DFT results

SnAg₄Sb (P4/mmm) was studied in DFT-PBEsol, where its lowest ω_opt(Γ) (< 0 if imaginary) equals 47.94 cm⁻¹.
BSF (R3m) was studied in r2SCAN+D3(BJ), where its lowest ω_opt(Γ) (< 0 if imaginary) equals 250.3 cm⁻¹, its lattice contribution to the c-axis thermal conductivity at 300 K equals 2.586 W/mK and its average κL at 300 K (isotopically pure) equals 24.48 W/mK.
Within SOGGA, MgBaF₂ (R3̄m) is found to have a lowest ω_opt(Γ) (< 0 if imaginary) of 94.65 cm⁻¹.
CoTe₅ (P2/m) was studied in DFT (r2SCAN) (remark: doubtful), where its lowest ω_opt(Γ) (< 0 if imaginary) equals -32.70 cm⁻¹.
Within DFT-PBEsol, Zn2Ge2P3Sb (C2) (on the lattice of Zn2Ge2P3As) is found to have a lowest ω_opt(Γ) (< 0 if imaginary) of 64.73 cm⁻¹.
SnZnAg₂S₄ (Pc) (+1.5% biaxial strain in the (001) plane, other dimensions held) was studied in PET-MAD-S 1.6 (machine-learned potential), where its lowest ω_opt(Γ) (< 0 if imaginary) equals 31.43 cm⁻¹.
GaAuLaSr (F4̄3m) was studied in DFT-PBEsol, where its lowest ω_opt(Γ) (< 0 if imaginary) equals 56.55 cm⁻¹.
wurtzite GaAs (P63mc) (+3% biaxial strain in the (11-20) plane, other dimensions held) was studied in DFT-PBEsol, where its lowest ω_opt(Γ) (< 0 if imaginary) equals 58.03 cm⁻¹.
Within DFT (r2SCAN), ZrMoZn4 (F-43m) (+1% biaxial strain in the (111) plane) is found to have a lowest ω_opt(Γ) (< 0 if imaginary) of 99.99 cm⁻¹.
Within DFT-PBEsol, Sn₃CdTe₄ (P4/mmm) is found to have a lowest ω_opt(Γ) (< 0 if imaginary) of 20.87 cm⁻¹.
ZnTlAlSe3Te (P1) (-1% biaxial strain in the (001) plane) was studied in B3LYP, where its lowest ω_opt(Γ) (< 0 if imaginary) equals 58.47 cm⁻¹.
Within PET-MAD-S 1.6 (machine-learned potential), GaAgYCa (F4̄3m) is found to have a lowest ω_opt(Γ) (< 0 if imaginary) of 55.08 cm⁻¹.
Within rVV10, Hg₃GeSe₄ (C2) is found to have a lowest ω_opt(Γ) (< 0 if imaginary) of 24.08 cm⁻¹.
Within DFT-PBEsol, Al₄NiLaGe₂ (R3̄m) (-2% biaxial strain in the (0001) plane) is found to have a lowest ω_opt(Γ) (< 0 if imaginary) of 88.49 cm⁻¹.
Within DFT (r2SCAN), CdPt₃ (Pm3̄m) (+1.6% biaxial strain in the (001) plane, other dimensions held) is found to have a lowest ω_opt(Γ) (< 0 if imaginary) of 98.93 cm⁻¹.
Within DFT-PBEsol, Sc2ZrGaC (P4/mmm) is found to have a lowest ω_opt(Γ) (< 0 if imaginary) of 132.1 cm⁻¹, a phonon-limited in-plane resistivity ρab at 300 K of 36.29 μΩ cm, an e-ph resistivity at 300 K (I ∥ c) of 23.65 μΩ cm, an electron-phonon coupling strength λ of 0.243 and a conduction-electron mean free path at 300 K of 7.043 nm.
Within hybrid DFT (HSE06), TiNb₃C₄ (Cmmm) is found to have a lowest ω_opt(Γ) (< 0 if imaginary) of 142.0 cm⁻¹.
Within DFT-PBEsol, RbGeO₆I (P312) is found to have a lowest ω_opt(Γ) (< 0 if imaginary) of 70.64 cm⁻¹, a mean high-frequency relative permittivity of 3.093, a static refractive index n(0) averaged over directions of 1.759 and a birefringence (ne − no) of -0.265.
LiAgAl2Te4 (I-4) was studied in DFT (r2SCAN), where its lowest ω_opt(Γ) (< 0 if imaginary) equals 41.16 cm⁻¹, its mean high-frequency relative permittivity equals 6.508, its static refractive index n(0) averaged over directions equals 2.551 and its birefringence (ne − no) equals 0.002.
B₃Al₂P₄As (R3m) was studied in DFT-PBEsol, where its lowest ω_opt(Γ) (< 0 if imaginary) equals 49.33 cm⁻¹.
Within DFT-PBEsol, Be₅MgS₂Te₄ (P3m1) (+3% uniaxial strain along [0001]) is found to have a lowest ω_opt(Γ) (< 0 if imaginary) of 31.11 cm⁻¹.
tetragonal NbYO₄ (+1.5% uniaxial strain along [001], other dimensions held) was studied in DFT-PBEsol, where its lowest ω_opt(Γ) (< 0 if imaginary) equals 98.51 cm⁻¹, its mean high-frequency relative permittivity equals 4.814, its static refractive index n(0) averaged over directions equals 2.194 and its birefringence (ne − no) equals -0.063.
ZnIr₂V (P4/mmm) (at 8 GPa) was studied in DFT-PBEsol, where its lowest ω_opt(Γ) (< 0 if imaginary) equals 96.08 cm⁻¹.
GaMo₆Si (Pm3̄) was studied in DFT-PBEsol, where its lowest ω_opt(Γ) (< 0 if imaginary) equals 151.7 cm⁻¹, its electron-phonon coupling strength λ equals 0.416 and its conduction-electron mean free path at 300 K equals 6.362 nm.
Within HSEsol, Ca2MoO5 (C2) (at 3 GPa) is found to have a lowest ω_opt(Γ) (< 0 if imaginary) of 165.7 cm⁻¹.
Within DFT-PBEsol, In4PAsSb2 (R3m) is found to have a lowest ω_opt(Γ) (< 0 if imaginary) of 27.86 cm⁻¹.
Within hybrid DFT (HSE06), Cu₂Si (Fm3̄m) is found to have a lowest ω_opt(Γ) (< 0 if imaginary) of 154.9 cm⁻¹.
Within DFT (r2SCAN), Bi₃AuNi (P2₁/m) (+6.75% shear strain between [010] and [001]) is found to have a lowest ω_opt(Γ) (< 0 if imaginary) of 25.56 cm⁻¹.
Within DFT-PBEsol, ordered Cd₀.₂Zn₀.₈Se (R3m) (-1.5% biaxial strain in the (0001) plane) is found to have a lowest ω_opt(Γ) (< 0 if imaginary) of 29.65 cm⁻¹.
Within DFT-PBEsol, Nb₂YGe₂ (I4/mmm) is found to have a lowest ω_opt(Γ) (< 0 if imaginary) of 139.5 cm⁻¹, a phonon-limited in-plane resistivity ρab at 300 K of 9.892 μΩ cm, an e-ph resistivity at 300 K (I ∥ c) of 24.52 μΩ cm, an electron-phonon coupling strength λ of 0.194 and a conduction-electron mean free path at 300 K of 16.36 nm.
Within r2SCAN+D3(BJ), TiTeHI (R3m) (on the lattice of TiSeHI) is found to have a lowest ω_opt(Γ) (< 0 if imaginary) of 102.6 cm⁻¹.
Within MACE-MPA-0 (machine-learned potential), MoB₂ (Pmmn) is found to have a lowest ω_opt(Γ) (< 0 if imaginary) of 161.2 cm⁻¹.